[HSE06] V_O defect in the interface region of HfO2 on Si(001), 2.7 Å into the amorphous HfO2 from interface 1, the upper (001) face of Si against HfO2, at a site bonded to 3 Hf, Fermi level at the VBM of Si, against O2 molecules (remark: one site in one model; not checked against measurements): formation energy (charge +1) = 5.02 eV, formation energy (charge 0) = 6.31 eV
[r2SCAN] amorphous InGaZnO4 of low density (4.75 g/cm³), Ga atom (neighbours O at 1.79, 1.82, 1.82 and 1.92 Å; nearest metal Zn at 2.94 Å; 2.55 Å from the defect) at interstitial H (charge +1; as a hydroxyl; nearest metals Ga at 2.6 Å, In at 2.8 Å, Ga at 2.9 Å, Zn at 3.0 Å and Zn at 3.4 Å) (remark: such values missed their lab check; a learned potential made the glass): quadrupole coupling C_Q of ⁷¹Ga = 24.8 MHz, field-gradient asymmetry η = 0.18